formula & space group & theory & remark & energy above the convex hull of competing phases [meV atom⁻¹] \\
\hline
Ta₂Te₉ & #2 & r²SCAN+rVV10 & with spin-orbit coupling & 31 \\
LiTlZnSe2 & P3m1 & r²SCAN & with spin-orbit coupling & 33 \\
marshite (CuI) & - & r²SCAN+rVV10 & with spin-orbit coupling & 34 \\